DFT results

We ran r2SCAN with HSE06 band edges on fluorine substituting for oxygen in yttrium vanadium oxide YVO4 (Cmcm, No. 63) (8f site, fractional coordinates 0, 0.26, 0.06) (remark: further charges may be stable) and found that its transition level above valence band (+1/0) is 3.48 eV and its transition level below conduction band (+1/0) is 1.40 eV.
When tantalum substituting for molybdenum in 2H-MoSe2 (at the defect's most favorable μ limit) is calculated with r2SCAN+rVV10 with HSE06 band edges (remark: The perfect crystal gains by a distortion that a defect or a carrier set off in another calculation, so it is probably unstable at 0 K, and these numbers are for the undistorted form), the formation energy with Fermi level in mid gap is -0.25 eV.